compound	symmetry	system	functional	remark	result	experimental value
PbSnS2	R-3m, No. 166	(10-10) slab, film 5.9 angstroms in thickness	DFT-LDA	doubtful: it includes the strain energy of another functional's geometry	γ_surf 0.52 J m⁻²	-
titanium diselenide	-	substitutional Hf on the Ti site in a sheet, 1/12 substitution	RPBE	doubtful: it includes the strain energy of another functional's geometry	substitution energy -0.61 eV	-
GeSi2N4	Imma	O substituting for N (next to 1 Ge and 3 Si), 1 in 16	DFT (PBEsol)	-	a 5.613 Å; unit-cell parameter b 5.612 Å; c-axis length 7.942 Å; mean dopant–neighbour distance over the 4 closest atoms 2.016 Å; change in average atomic volume 1.000 %	-
niobium(V) oxide	-	neutral O vacancy (site 1 of 5) in a sheet, supercell of 28 atoms, under oxygen-rich conditions	MACE-MPA-0 (machine-learned potential)	-	ΔE_f 5.54 eV	-
BAlNP	R3m	(11-20) surface, 4.7 Å film	HSE06@PBE	-	IP 5.71 eV	-
Ti3Al5	Pmmm, No. 47	neutral Al vacancy (site 3 of 4), calculated in a cell of 32 atoms	DFT (PBEsol)	-	avg. 1NN radial relaxation around the defect (+ outward, − inward) -0.022 Å; largest displacement of a host atom 0.075 Å	-
HfTaSe4	P2/m	sheet, 4 layers	DFT-LDA	-	vacuum work function 5.16 eV	-
Sr2ScVO6	I4/m, No. 87	(100) slab, film 8.3 angstroms in thickness	DFT-LDA	doubtful: it includes the strain energy of another functional's geometry	γ_surf 1.31 J m⁻²	-
beta-gallium(III) nitride	-	-	r2SCAN meta-GGA	-	bulk modulus K 197 GPa	GaN (4-coordinated): bulk modulus 189 GPa
CsKAg2O2	Immm, No. 71	-	AM05	-	theoretical band gap E_g 1.59 eV	-
face-centered cubic barium metal	-	(111) slab, film 14.3 angstroms in thickness	r2SCAN meta-GGA	doubtful	mean density of states in a window of roughly ±0.2 eV centred on E_F 1.909 states/eV per atom	-
VSn3S8	P-3m1	sheet, 1 layer	PBE+D3(BJ)	-	magnetic moment 0.08 μB/atom	-
GeSi3	Pmm2	neutral Si-on-Ge antisite, under +1% of biaxial strain in the (100) plane ({110} on the underlying cubic axes), 32-atom cell, Si-rich	PET-OMAD-S (machine-learned potential)	-	ΔE_f 0.03 eV	-
hafnia	Pbca, No. 61	substitutional F on the O site (4-fold site), 1/32 substitution	r2SCAN meta-GGA	-	substitution energy 2.23 eV	-
dhcp Co	P63/mmc	(10-10) surface, 8.6 Å film	DFT (PBE)	-	mean nearest-neighbour distance 2.435 Å; separation of the film's two opposite outermost atomic planes 7.727 Å; shortest interatomic distance 2.421 Å	-
GaAlSbBi	-	slab model of the (11-20) surface, film thickness ~9 Å, plane indexed on the ordered lattice, P replacing the outermost Bi atoms	DFT (PBE)	-	mean nearest-neighbour distance 2.553 Å; geometric thickness (center to center of the outermost atoms) 6.940 Å; nearest-neighbour separation between a substitutional atom and the host film 2.373 Å	-